r²SCAN predicts that Fe2Ni9Ir (space group P4/mmm, No. 123) has a shortest Fe–Ni bond length of 2.48 Å, a distance between nearest nickel atoms of 2.48 Å and a shortest Ni–Ir bond length of 2.50 Å.